First-principles data

When Ta2Ti2CN in Pm, No. 6 is calculated with PBE, the Ta-site bond length averaged over the 3 nearest neighbours is 2.175 angstrom.